At the rev-vdW-DF2 level, CH3 adsorbed on Al-terminated γ-TiAl(110) precovered with 7.3 Br per nm² (1.37 nm² cell) (remark: this method missed its lab check on clean surfaces; the surface itself rearranges; an adsorbed state may be short-lived; the layer has a lower arrangement that the search missed; may include a further rebuilding of the surface) shows an adsorption energy, with more negative values meaning stronger binding of -2.31 eV.
At the rev-vdW-DF2//r²SCAN+rVV10 level, GaCl3 on the fully Si–H terminated Si(111) surface (molecular adsorption, coverage 0.87 nm⁻²) (remark: not checked against measurements; counts from the monomer, though the vapour can be largely dimers) shows an E_ad (negative values indicate attraction to the surface) of -0.53 eV.
According to r²SCAN+rVV10//rev-vdW-DF2, CH4 adsorbed on the Al/Ru-terminated RuAl(110) surface (remark: the same calculation in rev-vdW-DF2 missed its lab check; the slab's lower magnetic state isn't used) has an adsorption energy, with more negative values meaning stronger binding of -0.25 eV.
According to rev-vdW-DF2, RhCl(CO)2 adsorbed on Si-terminated MnP-type RhSi(011) (axes b < a < c) precovered with 12.6 Si per nm² (1.58 nm² cell) (remark: this method missed its lab check on clean surfaces; the surface itself rearranges; an adsorbed state may be short-lived; it may split as it lands; the search may have missed a lower arrangement of the layer) has an adsorption energy, with more negative values meaning stronger binding of -3.08 eV and an adsorption energy relative to that on the clean surface (positive = destabilized) of 0.44 eV.
According to r²SCAN+rVV10, SiHCl3 on alpha-cristobalite SiO2(101) bearing 4.9 surface F per nm² (molecular adsorption, coverage 0.61 nm⁻²) (remark: not checked against measurements) has an E_ad (negative values indicate attraction to the surface) of -0.37 eV.
According to ωB97M-V//r²SCAN+rVV10, B2H6 on an isolated h-BN monolayer (no support) (molecular adsorption, coverage 0.74 nm⁻²) (remark: not checked against measurements) has an E_ad (negative values indicate attraction to the surface) of -0.26 eV.
At the r²SCAN+rVV10//rev-vdW-DF2 level, HCHO adsorbed on Ru(0001) already carrying 5.9 C2H5 adsorbates per square nanometre (periodic surface cell of 1.02 square nanometres) (remark: the same calculation in rev-vdW-DF2 missed its lab check on clean surfaces) shows an adsorption energy, with more negative values meaning stronger binding of -0.93 eV and an adsorption energy relative to that on the clean surface (positive = destabilized) of 0.68 eV.
According to RPBE-D3//r²SCAN+rVV10, EtSH adsorbed on hydroxylated tetragonal SrTiO3(001), SrO-ended, with 3.3 OH that bridge two Sr and 3.3 lattice OH per nm² (molecular adsorption, coverage 0.83 nm⁻²) (remark: not checked against measurements; the real surface's reconstruction is left out; the surface is metastable, as it has a lower form; at best metastable, as a reacted form is lower in r2SCAN+rVV10) has an E_ad (negative values indicate attraction to the surface) of -0.76 eV.
At the vdW-DF2 level, Ta(NtBu)(NEt2)3 adsorbed on bare TiN(111), ending in Ti (molecular adsorption, coverage 0.68 nm⁻²) (remark: the same calculation in r2SCAN+rVV10 missed its lab check; at best metastable, as a reacted form is lower in r2SCAN+rVV10) shows an E_ad (negative values indicate attraction to the surface) of -1.20 eV.
According to optB88-vdW//rev-vdW-DF2, adsorbed CH3 on the mixed Al/Co-terminated (110) surface of CoAl with a CH3 precoverage of 6.6 per nm² (periodic surface cell of 0.91 square nanometres) (remark: the same calculation in rev-vdW-DF2 missed its lab check on clean surfaces) has an adsorption energy, with more negative values meaning stronger binding of -1.41 eV and an adsorption energy relative to that on the clean surface (positive = destabilized) of 0.77 eV.
According to RPBE//rev-vdW-DF2, Mo(C6H6)2 adsorbed on Si-terminated tetragonal MoSi2(112) precovered with 3.6 N(CH3)2 per nm² (periodic surface cell of 1.65 square nanometres) (remark: the same calculation in rev-vdW-DF2 missed its lab check on clean surfaces) has an adsorption energy, with more negative values meaning stronger binding of 0.69 eV and an adsorption energy relative to that on the clean surface (positive = destabilized) of 0.52 eV.
According to HSE06-D3//r²SCAN+rVV10, Mo(CO)6 adsorbed on aminated monoclinic HfO2(001), with 3.8 bridging NH2 and 3.8 bridging OH per nm² (coverage 0.95 per nm², intact) (remark: not checked against measurements; the surface is metastable, as it has a lower form) has an E_ad (negative values indicate attraction to the surface) of -0.76 eV.
At the r²SCAN+rVV10 level, SiH2(NHtBu)2 adsorbed on GaN(0001), with OH on three in four of the top Ga atoms and H2O on the rest (molecular adsorption, coverage 0.95 nm⁻²) (remark: not checked against measurements; the slab has an unscreened polarization field; the surface is metastable, as it has a lower form) shows an E_ad (negative values indicate attraction to the surface) of -0.89 eV.
According to optB88-vdW//rev-vdW-DF2, HCHO on θ-CuAl2(101), Al/Cu termination (remark: the same calculation in rev-vdW-DF2 missed its lab check) has an adsorption energy, with more negative values meaning stronger binding of -1.69 eV and an E_form (ref. CH4(g), H2O(g), H2(g)) of 0.58 eV.
According to rev-vdW-DF2//r²SCAN+rVV10, AlEt3 adsorbed on Si0.5Ge0.5(100)-(2×1), with one Cl on each dimer atom (coverage 0.82 per nm², intact) (remark: not checked against measurements; one random arrangement of the alloy; counts from the monomer, though the vapour can be largely dimers; at best metastable, as a reacted form is lower in r2SCAN+rVV10) has an E_ad (negative values indicate attraction to the surface) of -0.55 eV.
According to ωB97M-V//r²SCAN+rVV10, MeOH adsorbed on GaAs(100)-(2×2), ending in As dimers with one H each (coverage 0.78 per nm², intact) (remark: not checked against measurements) has an E_ad (negative values indicate attraction to the surface) of -0.44 eV.